formula & symmetry & theory & formation energy [eV per atom] \\
\hline
Na2Sc2Ti3SnO12 & R3 & MACE-MPA-0 (machine-learned potential) & -2.90 \\